At the B2GP-PLYP-D3(BJ)//ωB97X-D3(BJ) level, the gas-phase ion-pair formation e⁻ + SiHMe3 → SiMe3⁺ + H⁻ + e⁻ (remark: not checked against measurements) shows a thermochemical threshold energy at 0 K of 9.57 eV.

According to r2SCAN-D4//ωB97X-D3(BJ), the gas-phase dissociative electron attachment e⁻ + Rh(PH3) → Rh⁻ + PH3 (remark: not checked against measurements; an atom's spin-orbit lowering may be too small) has a thermochemical threshold energy at 0 K of 0.89 eV.

According to CCSD(T)//ωB97X-D3(BJ), the RuFCl2 + Cl⁻ channel of DEA to gaseous RuFCl3 (remark: not checked against measurements; some of this molecule's thresholds have a large triples correction; a ground state's spin is unsure) has a thermochemical threshold energy at 0 K of -1.27 eV.

According to CCSD(T)//ωB97X-D3(BJ), the gas-phase ion-pair formation e⁻ + AlMe2(iBu) → AlMe2⁻ + iBu⁺ (rearranged) + e⁻ (remark: not checked against measurements) has a thermochemical threshold energy at 0 K of 9.00 eV.

According to B2GP-PLYP-D3(BJ)//ωB97X-D3(BJ), the gas-phase dissociative electron attachment e⁻ + CuCp(py) → CuCp⁻ + pyridine (py: pyridine) (remark: not checked against measurements; a structure keeps a stray imaginary mode) has a thermochemical threshold energy at 0 K of 0.93 eV.

At the PBE0-D3(BJ)//ωB97X-D3(BJ) level, the gas-phase ion-pair formation e⁻ + HfF3(NMe2) → HfF3⁺ + NMe2⁻ + e⁻ (remark: not checked against measurements) shows a thermochemical threshold energy at 0 K of 11.63 eV.

According to B2GP-PLYP-D3(BJ)//ωB97X-D3(BJ), the gas-phase ion-pair formation e⁻ + Hf(NMe2)3(OEt) → Hf(NMe2)2(OEt)⁺ + NMe2⁻ + e⁻ (remark: not checked against measurements) has a thermochemical threshold energy at 0 K of 9.03 eV.

According to PBE0-D3(BJ)//ωB97X-D3(BJ), the ionizing electron–Rh(O2CH)3 collision in the gas phase that yields the Rh(O2CH)2 cation, a neutral O2CH fragment and 2 free electrons (remark: not checked against measurements; a ground state's spin is unsure) has a thermochemical threshold energy at 0 K of 12.06 eV.

According to CCSD(T)//ωB97X-D3(BJ), the electron-induced cleavage of a free LaH2(OH) molecule into neutral LaH2, the OH⁺ fragment ion and 2 outgoing electrons (remark: not checked against measurements) has a thermochemical threshold energy at 0 K of 18.40 eV.

According to r2SCAN-D4//ωB97X-D3(BJ), the gas-phase dissociative ionization e⁻ + MgCl(SMe) → Mg(SMe)⁺ + Cl + 2 e⁻ (remark: not checked against measurements) has a thermochemical threshold energy at 0 K of 11.84 eV.

At the ωB97M-V//ωB97X-D3(BJ) level, the gas-phase dissociative ionization e⁻ + Hf(MeCp)(NMe2)3 → Hf(MeCp)(NMe2)2 + NMe2⁺ + 2 e⁻ (remark: not checked against measurements; a ground state's spin is unsure; the ion is taken intact, though it has a lower isomer) shows a thermochemical threshold energy at 0 K of 12.75 eV.

At the ωB97M-V//ωB97X-D3(BJ) level, the gas-phase ion-pair formation e⁻ + TiI4 → TiI3⁺ + I⁻ + e⁻ (remark: not checked against measurements) shows a thermochemical threshold energy at 0 K of 7.73 eV.

According to B2GP-PLYP-D3(BJ)//ωB97X-D3(BJ), the gas-phase dissociative ionization e⁻ + Nb(NMe2)3 → Nb(NMe2)2 + NMe2⁺ + 2 e⁻ (remark: not checked against measurements; a ground state's spin is unsure; the ion is taken intact, though it has a lower isomer) has a thermochemical threshold energy at 0 K of 12.29 eV.

According to r2SCAN-D4//ωB97X-D3(BJ), the gas-phase ion-pair dissociation e⁻ + InH(NH3) → In(NH3)⁺ + H⁻ + e⁻ (remark: not checked against measurements) has a thermochemical threshold energy at 0 K of 6.86 eV.

At the r2SCAN-D4//ωB97X-D3(BJ) level, the gas-phase dissociative electron attachment e⁻ + FeO(OH) → Fe(OH)⁻ + O (remark: not checked against measurements; a ground state's spin is unsure) shows a thermochemical threshold energy at 0 K of 3.80 eV.

According to B2GP-PLYP-D3(BJ)//ωB97X-D3(BJ), the gas-phase electron–NbO2(OH) collision process yielding the NbO(OH)⁺ fragment ion, a neutral O atom and 2 free electrons (remark: not checked against measurements) has a thermochemical threshold energy at 0 K of 14.14 eV.